Simulation summary

| Crystal | Space group | Method | Remark | Highest zone-center phonon [cm-1] |
|---|---|---|---|---|
| YPdRhGe2 (yttrium palladium rhodium germanide) | I-4m2 | HSE06 | without LO-TO splitting | 270 |
| Sc6YInO12 | R-3 | MACE-MPA-0 (machine-learned potential) | without LO-TO splitting | 608 |
| Rb3KI4 (rubidium potassium iodide) | Cmmm | PET-OMat-S (machine-learned potential) | without LO-TO splitting | 94 |
| Hg2Pb2SSeTe2 | Cmm2 | r2SCAN | without LO-TO splitting | 218 |